{"compound": "K2TaNbO6", "space_group": "Cm", "method": "PBEsol", "remark": "doubtful", "hole effective mass (harmonic mean over directions) [mₑ]": 1.440}
{"compound": "Pt2PdAsTe", "space_group": "P21/m", "method": "PBEsol", "N(E) within ~0.2 eV of EF [states/eV per atom]": 0.487}